The point defect P_Te in tetragonal Sc2Pd8Te (space group P4/mmm, No. 123) (1 in 4) was studied in DFT (PBEsol), where its density of states within about 0.4 eV of the Fermi level equals 0.279 states/eV per atom.

Within DFT-LDA, Hf2Nb2TiC5 (space group R-3m) is found to have a density of states within about 0.4 eV of the Fermi level of 0.264 states/eV per atom.